First-principles data

We ran r2SCAN molecular dynamics on the recoil ejection of SiF from the surface of fluorine-terminated silicon (111) surface with one F on each topmost atom (1.15 nm² cell, 0 K, one simulation of a 7.628 eV kick along the outward normal to the whole SiF unit, which is anchored by 3 Si-Si bonds and whose Si sits 1.61 Å below the top atom) and found that its F_restoring on SiF at t = 114.57 fs is 0.28 eV/Å.